Q: What does r²SCAN give for La3B3N in No. 2?
A: The area-averaged γ of the equilibrium crystal shape (ECS) is 0.92 J/m^2, the area fraction of the dominant facet family in the Wulff shape is 17 %, the Wulff shape flatness is 1.42, the Wulff shape elongation is 1.04, the sphericity of the Wulff shape is 0.92 and the 5 nm particle formation energy is -0.593 eV per atom.

Task: estimate the r²SCAN result for PtCu6 in R-3m.
Answer: fluorine adsorption energy calculated with the r²SCAN functional -0.50 eV